Task: estimate the DD-r2SCAN result for a Co-on-Ga substitution in InGaZnO<sub>4</sub> in #10 (ordered cation sublattice, most stable configuration taken separately for each charge state) (remark: the supercell may bias an open shell's anisotropy; not checked against measurements).
Answer: strain derivative of the defect formation energy, dE_f/dε, for biaxial tension in the (001) plane, q = -1, E<sub>F</sub> at the VBM -102 meV/% and first derivative of the defect formation energy with respect to tensile strain, [100] uniaxial stress, q = -1, Fermi level pinned at the top of the valence band -11 meV/%